added In atom in a-Al3O3N, mean over cells' lowest sites / r2SCAN+rVV10 on r2SCAN geometries (remark: not checked against measurements; a learned potential made the glass; charge or spin leaves the guest in some cells) / transition level above valence band (+1/0): 3.61 eV
a shorted capacitor of wurtzite Al0.67Sc0.33N (0001) between Al(111) electrodes, 8 cation planes thick, ordered alloy with zigzag chains of the rarer cation, fcc Al strained to fit the film, abrupt single-domain model, with 1/3 O added for each outermost cation at its top interface / LDA on r2SCAN+rVV10 geometries (remark: not checked against measurements; an electrode reconstructed) / difference between the polarities in the two interfaces' mean electron barrier (polarized up minus down): -0.51 eV / energy difference between the polarities (polarized up minus down): -0.26 J/m²